First-principles data

DFT (r2SCAN) predicts that CuCo2S4 [#141] has a density of states within about 0.4 eV of the Fermi level of 0.430 states/eV per atom. vdW-DF-cx gives MoTiSe2Te2 [#156] a density of states within about 0.4 eV of the Fermi level of 0.391 states/eV per atom.